r²SCAN gives Ca3Hg3Sb4 (space group Cm) a mass density of 6.71 g/cc, an energy above the convex hull of competing phases of 63 meV atom⁻¹, a cohesive energy of 2.38 eV/atom and a total density of states (TDOS) at EF of 0.03 per eV per atom.
r2SCAN+rVV10 with independent particles and HSE06's gap gives LiCuB3N3I2 (space group P2) an Abbe value of 26.7, a spread in the absorption edge across light polarizations of 0.28 eV, a high-frequency dielectric constant ε∞ in the independent-particle approximation of 3.82, a theoretical maximum solar cell efficiency for a film 500 nm thick of 0.0 % and an absorption coefficient at 589 nm of 0.00 per μm.
r²SCAN predicts that a (101) slab of AlCaSi (space group Pnma) has an electron work function of 2.75 eV.
Boltzmann equation in PET-MAD, on a structure that the potential relaxed and DFT didn't gives CdSbAs (space group Pna2₁) (temperature: 300) an orientationally averaged κph at T = 300 K from the BTE with MLIP force constants of 2.54 W/m-K, a largest eigenvalue of the κl tensor at 300 K (MLIP + BTE) of 2.79 W/m-K, a phonon thermal conductivity κph in the direction where it is lowest, from the Boltzmann equation with an ML potential at 300 K of 2.39 W/m-K, a lattice thermal conductivity anisotropy ratio κ_max/κ_min at 300 K (BTE, machine-learned potential) of 1.17, an isotropic average of κl at 300 K in the absence of isotopic disorder (MLFF-based Boltzmann transport calculation) of 2.55 W/m-K and a mean ratio of phonon linewidth to phonon frequency at 300 K from the Boltzmann equation with MLIP force constants of 2.03 %.
r²SCAN gives Pt₉TaSc₂ (space group P4/mmm) a mass density of 17.85 g/cc, an energy above the convex hull of competing phases of -7 meV atom⁻¹, a cohesive energy of 6.59 eV/atom and a total density of states (TDOS) at EF of 0.32 per eV per atom.
HSE06 with spin-orbit coupling where it matters, at 300 K gives GaAgOS (space group P2₁/c) a hole density-of-states effective mass (HSE06) of 5.70 m_0.
r2SCAN+U predicts that a (001) slab of Nb₄Cu₂O₁₁ (space group Cc) has a surface energy σ of 0.91 J m-2.
r²SCAN gives V2WRe (space group Fm-3m) a mass density of 13.92 g/cc, an energy above the convex hull of competing phases of 15 meV atom⁻¹, a cohesive energy of 6.51 eV/atom and a total density of states (TDOS) at EF of 0.43 per eV per atom.
r2SCAN+rVV10 predicts that CaSb₂Te₄ (space group R3̄m) has a bulk elastic modulus of 32 GPa.
HSE predicts that LiAlGe2Si5As2 (space group C2/m) has a BTE-calculated κ_latt in the direction of easiest heat flow at 300 K (DFT-HSE06) of 19.55 W/m-K.
r²SCAN predicts that GeSeS (space group P3̄m1) has a ΔEf of -0.31 eV/atom.
r²SCAN predicts that NaLaAl4Si4 (space group P-3m1) has a ΔEf of -0.26 eV/atom.